Calculated properties

At the hybrid DFT (HSE06) level, Zn on Si's site next to interstitial Cu in diamond cubic Si (space group Fd-3m) (net spin 2 μB at charge +1 and 1 μB at charge 0) (remark: the spin is unsure) shows a transition level above valence band (+1/0) of 0.06 eV and a transition level below conduction band (+1/0) of 1.09 eV. At the PBEsol ΔSCF on r2SCAN+rVV10 geometries level, a Hf atom (bonded to 4 Cl, and to 2 O of the surface) of intact adsorbed HfCl4 on bare wurtzite ZnO(10-10) (coverage 0.75 per nm²) (remark: not checked against measurements; less sure, as electrons probably drifted into a level that the hole pulls down; less sure for a transition metal in a compound) shows a core-level Hf 4f7/2 binding-energy shift (relative to Hf bonded to 4 Cl in gaseous HfCl4) of -1.65 eV. According to rev-vdW-DF2, the reaction Rh(acac)(CO)2* → Rh(CH3C(O)CHC(CH2)O)(CO)2* + H* on Rh(100) (acac: acetylacetonate) has a C-H distance in the transition state (breaking bond) of 1.44 Å, a magnitude of the transition state's imaginary frequency (rigid slab) of 681 cm-1, a net Bader charge on the adsorbate in the transition state of -0.55 e and a zero-point correction to the forward barrier of -0.14 eV. According to HISS, S on O's site next to a vacancy of Ga in beta-Ga2O3 (space group C2/m) (on the Ga site with 4 O neighbours at a mean 1.84 Å and the O site with 3 Ga neighbours at a mean 1.91 Å, net spin 1 μB at charge -2 and 0 μB at charge -3) (remark: one charge is never the lowest (negative U)) has a mass-weighted displacement ΔQ between the charge states (-2/-3) of 2.38 amu^½ Å and a largest displacement of an atom between the charge states (-2/-3) of 0.19 Å. At the r2SCAN+rVV10 level, molybdenum on the antimony site (MoSb) in BiSbTe3 (space group P2/m) (an ordered alloy) shows a Bader charge of the Mo atom (defect charge 0) of 0.92 e. At the ωB97M-V//ωB97X-D3(BJ) level, the gas-phase formation of SiCl(CH2CH3)3 and Zn(C2H5)Cl from SiCl2(CH2CH3)2 and Zn(C2H5)2 via ligand exchange (remark: not checked against measurements) shows an activation enthalpy at 298 K (from separated reactants, singlet path) of 110.4 kJ/mol. At the PBEsol ΔSCF on r2SCAN+rVV10 geometries level, a C atom (bonded to H and C, and to Al of the surface) of intact adsorbed C2H2 on clean (0001) face of Al2O3 in the alpha phase (coverage 0.73 per nm²) shows a core-level C 1s binding energy (from the vacuum level of the adsorbate-free surface, calibrated to one measured line) of 288.13 eV. At the PBEsol ΔSCF on r2SCAN+rVV10 geometries level, a Ta atom (bonded to 5 Cl, and to F of the surface) of intact adsorbed TaCl5 on amorphous HfO2 with 6.7 F per nm² (coverage 0.84 per nm²) (remark: its lab check passed, but had no case like this; one small patch, and a learned potential made the glass; the surface is metastable, as it has a lower form; its calibration, in a metal, may not carry over; less sure, as electrons probably drifted into a level that the hole pulls down; less sure for a transition metal in a compound) shows a core-level Ta 4f7/2 binding energy (from the vacuum level of the adsorbate-free surface, calibrated to one measured line) of 32.85 eV. At the rev-vdW-DF2 on r2SCAN+rVV10 geometries level, the reaction Ge-O + NH3 → Ge-NH2 + H-O of one molecule with one Ge-O bond in amorphous GeO2 (at one 1.77 Å bond picked for a low transition state, with the attacked Ge bonded to 4 O, and the leaving O to 2 Ge at an angle of 114° to the bond) (remark: not checked against measurements; a learned potential made the glass) shows an energy of the molecule beside the bond before it reacts (relative to the free gas and the empty glass) of -0.64 eV. According to binary-encounter-Bethe (BEB) theory on G0W0 levels//ωB97X-D3(BJ), gaseous HfCl2(NEtMe) (name: dichloro(ethylmethylamido)hafnium) (remark: not checked against measurements) has an electron-impact ionization rate coefficient (Maxwellian electrons, kT = 2 eV) of 9.8e-16 m³/s, an electron-impact ionization rate coefficient (Maxwellian electrons, kT = 3 eV) of 6.3e-15 m³/s, an electron-impact ionization rate coefficient (Maxwellian electrons, kT = 5 eV) of 3.6e-14 m³/s and an electron-impact ionization rate coefficient (Maxwellian electrons, kT = 10 eV) of 1.7e-13 m³/s. At the DFT (r2SCAN) level, the zinc-vacancy pair (ZnIn–VIn) in cubic indium oxide (on the In site with 6 O neighbours at a mean 2.18 Å and the In site with 6 O neighbours at a mean 2.19 Å, net spin 0 μB at charge -2 and 1 μB at charge -3, in a metastable form at charge -2) (remark: one charge is never the lowest (negative U); a lower electronic state was found; the pair isn't bound at some charges; one vibration describes it poorly; the host also self-traps holes; such barriers missed their lab check, and real ones can be far lower) shows a classical capture barrier from the configuration-coordinate curves (hole capture at charge -3) of 0.11 eV. At the hybrid DFT (HSE06) level, Bi on Al's site in GaAlSb2 (space group P-4m2) (an ordered alloy, with the pure elements as reservoirs) (remark: not checked against measurements) shows a formation energy with Fermi level in mid gap of 2.02 eV, a most stable charge with Fermi level in mid gap of 1 e, a formation energy with Fermi level at valence band top (charge +2) of 1.30 eV, a formation energy with Fermi level at valence band top (charge +1) of 1.48 eV and a formation energy with Fermi level at valence band top (charge 0) of 2.06 eV.